At the GW (G0W0@PBE) level, orthorhombic In2GaAlSbAs3 (No. 25) (-1% [010] uniaxial strain) shows a calculated direct band gap of 0.773 eV.
According to HSE06@PBE, tetragonal Li2PtF6 (No. 136) (+1% (001) biaxial strain) has a calculated electronic band gap of 4.7 eV.
According to DFT (PBE), a 2D sheet of MnPTe3 has a WF of 4.5 eV.
At the GW (G0W0@PBE) level, cubic ZnO (No. 216) shows a calculated direct band gap of 1.722 eV. As measured, it has a band gap of 3.27 eV (zinc blende).
At the TPSS level, hexagonal BaPtSn (No. 187) shows a ΔEf of -0.7 eV/atom.
At the rev-vdW-DF2 level, tetragonal TaNb2WRu2 (No. 99) (remark: doubtful: it includes the strain energy of another functional's geometry) shows a ΔEf of -0.2 eV/atom.
According to DFT (PBEsol), Li2NiAlO4 (C2/m) (-1.5% biaxial strain in the (001) plane) has an electronic DOS in a window of about ±0.2 eV centered on the Fermi energy of 0.295 states/eV per atom, a near-EF spin polarization of 99.85 %, a highest spin moment of any atom of 0.742 μ_B, an energy relative to the unstrained structure of 3.303 meV per atom and an average in-plane stress (σxx + σyy)/2 (tensile > 0) of -3.974 GPa.
According to r2SCAN+rVV10, Hf2ZrTiS8 (P2/m) (+4.5% uniaxial strain along [010]) has a lowest zone-center optical phonon frequency (negative if imaginary) of -67.44 cm^-1.